Simulation summary

* α-cristobalite SiO2(101) with 4.9 single silanols per nm², C atom (in C12H14O3Y; bonded to H, O, 2 C and Y) of the adsorbed product of the step O-Y(MeCp)2* + O3 → O-Y(MeCp)(MeCpO3)* (earlier: Y(MeCp)3 binds at O-H and loses MeCp as MeCpH), coverage 0.61 per nm²: r2SCAN on r2SCAN+rVV10 geometries (remark: the product may have lower forms) C Bader charge (ground state) 0.39 e, Bader charge on C in the core-hole state, including the charge of the hole -0.60 e, Bader electrons gained by the adsorbate upon core-hole creation (overestimates the charge transfer) 0.07